We ran DFT-PBEsol on the (110) surface of LaScCo2C2 (P21) (no spin) and found that its surface energy is 1.5 J/m2.
We ran DFT-r2SCAN on the (111) surface of W4H3 (I-43d) (remark: perhaps lowered by a distortion) and found that its surface energy is 0.5 J/m2.
We ran DFT-r2SCAN on the (010) face of Cs35Au36 (Pmm2) and found that its surface energy is 0.2 J/m2.
When the (001) surface of Lu2VMnC3 (Cm) is calculated with DFT-PBEsol, the surface energy is 2.0 J/m2.
We ran DFT-r2SCAN on the (001) face of Ni5AlP (P4/mmm) (without spin polarization) and found that its surface energy is 2.2 J/m2.
We ran DFT-r2SCAN on the (100) surface of WCoBe (Imma) and found that its surface energy is 3.3 J/m2.
When the (10-11) surface of TiAs (P63/mmc) is calculated with DFT-PBEsol, the surface energy is 1.4 J/m2.
When the (110) face of YCoC (Cmcm) is calculated with DFT-r2SCAN, the surface energy is 1.0 J/m2.
We ran DFT-r2SCAN on the (100) face of zincblende magnesium telluride and found that its surface energy is 0.6 J/m2.
We ran r2SCAN+rVV10 on the (101) face of Ag2ZnSn (P4/mmm) (remark: perhaps lowered by a distortion) and found that its surface energy is 0.8 J/m2.
We ran DFT-r2SCAN on the (101) face of Ca2MnAl3 (C2) and found that its surface energy is 1.0 J/m2.
We ran r2SCAN+rVV10 on the (105) face of InSn3Sb (Imma) and found that its surface energy is 0.6 J/m2.
When the (001) face of TaRhCu (Cmcm) is calculated with DFT-r2SCAN, the surface energy is 2.2 J/m2.
We ran r2SCAN+rVV10 on the (110) face of chalcopyrite zinc tin nitride (I-42d) and found that its surface energy is 1.9 J/m2.
We ran DFT-r2SCAN on the (110) surface of Na2Mn2GaTe5 (C2) and found that its surface energy is 0.3 J/m2.
We ran DFT-r2SCAN on the (100) surface of MnFe3 (Pm-3m) and found that its surface energy is 2.4 J/m2.
We ran DFT-r2SCAN on the (10-11) face of Nb3W3Mn7 (R3m) and found that its surface energy is 2.6 J/m2.
When the (001) face of Co3Cu5 (P4/mmm) is calculated with DFT-r2SCAN, the surface energy is 1.8 J/m2.
When the (111) surface of AgSbTe (P2/c) is calculated with r2SCAN+rVV10, the surface energy is 0.3 J/m2.
When the (0001) face of 1T-vanadium disulfide (P-3m1) is calculated with r2SCAN+D4, the surface energy is 0.2 J/m2.
When the (100) face of Ba4Be3Si20 (Pm-3n) is calculated with DFT-r2SCAN, the surface energy is 1.0 J/m2.
When the (130) face of V3BO (Cmcm) is calculated with DFT-r2SCAN, the surface energy is 2.0 J/m2.
When the (001) face of cesium strontium iodide (Cmcm) is calculated with DFT-r2SCAN, the surface energy is 0.2 J/m2.
When the (011) face of MnTiO4 (Pmn21) is calculated with r2SCAN+U (remark: may be polar), the surface energy is 1.4 J/m2.